Compound; Symmetry; System; Functional; Remark; Effective mass of electrons [m0]
2H-ScCuO2; -; uniaxially strained by -0.75% along [0001]; r2SCAN; -; 0.97
C10H2F4O2S; P-1, No. 2; -; r2SCAN+rVV10; -; 1.05
calcium astatide (CaAt2); P-3m1, No. 164; +2% equibiaxial strain in (0001); LDA; -; 0.20
sulfur (S); Cmcm, No. 63; P = 3 GPa; rev-vdW-DF2; -; 0.50
Rb2HfClBr5; I4mm, No. 107; -; rMGGAC; doubtful; 1.75
CuIn3P2Te2; P-4m2, No. 115; -; TASK; -; 0.09
H2TeNF5; P21, No. 4; P = 1.5 GPa; PBEsol+D3; -; 0.90
Na2AuGaF6; C2/m, No. 12; +1% equibiaxial strain in (100); HSE06; -; 0.80